Calculated properties

Compound & Symmetry & Functional & Hole conductivity effective mass (directional harmonic mean) [m0] & Configurational energy (I$\bar{4}$2m ordering taken as zero) [meV per atom] \\
\hline
Na$_2$SrSiS$_4$ & P$\bar{4}$2c, no. 112 & PBEsol & 1.258 & 106.5 \\